- monoclinic Sn5Te6 (C2/m, no. 12), (110) surface, 6.2 Å film: r2SCAN average nearest-neighbour interatomic distance 2.921 Å, geometric slab thickness excluding atomic radii 5.154 Å, minimum nearest-neighbour distance 2.881 Å